Task: estimate the DFT (r2SCAN) result for the Ba-Y-Pt compound BaYPt (P4/nmm, No. 129).
Answer: heat of formation -0.83 eV per atom

Q: What does DFT (r2SCAN) give for Sr3Ge4 (Immm)?
A: The heat of formation is -0.61 eV per atom.

Task: estimate the DFT (r2SCAN) result for the Y-Pd-Sn compound Y$_2$PdSn (P2$_1$/m, No. 11).
Answer: heat of formation -0.90 eV per atom

Task: estimate the r2SCAN+U result for TiVO$_4$ (titanium vanadium oxide) (Cmmm, No. 65).
Answer: heat of formation -2.86 eV per atom

Q: What does DFT (r2SCAN) give for In (I41/acd)?
A: The heat of formation is 0.03 eV per atom.

Task: estimate the DFT (r2SCAN) result for the Zr-Ru-Ga compound Zr$_6$Ru$_7$Ga$_{16}$ (Fm$\bar{3}$m, No. 225).
Answer: heat of formation -0.52 eV per atom

Task: estimate the DFT (r2SCAN) result for Ti4AuGaC2 (P-6m2).
Answer: heat of formation -0.79 eV per atom

Task: estimate the DFT (r2SCAN) result for IrSi64 (P-43m).
Answer: heat of formation 0.03 eV per atom

Q: What does r2SCAN+rVV10 give for C8H17N5O2 (P-1)?
A: The heat of formation is -0.30 eV per atom.

Q: What does DFT (r2SCAN) give for the Hf-Ti-In compound Hf$_3$Ti$_2$In$_3$ (P6$_3$/mcm, No. 193)?
A: The heat of formation is -0.24 eV per atom.

Q: What does DFT (r2SCAN) give for the Sr-Pd-Sn compound SrPd$_3$Sn$_2$ (P6/mmm, No. 191)?
A: The heat of formation is -0.67 eV per atom.

Task: estimate the DFT (r2SCAN) result for Al$_3$Au$_2$NiZr$_2$Sc (Amm2, No. 38).
Answer: heat of formation -0.74 eV per atom

Task: estimate the r2SCAN+U+rVV10 result for RbKCoCl$_4$ (rubidium potassium cobalt chloride) (P2$_1$/m, No. 11).
Answer: heat of formation -1.75 eV per atom

Task: estimate the DFT (r2SCAN) result for the Li-Mg-Hg-Ga compound Li$_4$Mg$_2$HgGa (P$\bar{4}$m2, No. 115).
Answer: heat of formation -0.27 eV per atom

Task: estimate the DFT (r2SCAN) result for Nb2Ni3Zn (Fmmm).
Answer: heat of formation -0.19 eV per atom

Q: What does DFT (r2SCAN) give for CsCrH$_3$ (cesium chromium hydride) (P6$_3$/mmc, No. 194)?
A: The heat of formation is -0.17 eV per atom.